Calculated properties

LaInPo$_{2}$ (space group Amm2, no. 38)
functional: r2SCAN+rVV10
energy above hull: 0.0 meV/atom
cohesive energy: 4.04 eV/atom
density: 8.44 g/cm³
formation energy with spin-orbit coupling: -1.009 eV/atom

Mn$_{3}$SiO$_{4}$F$_{2}$ (space group Pnma, no. 62)
functional: r2SCAN+U
net moment: 0.00 μB/atom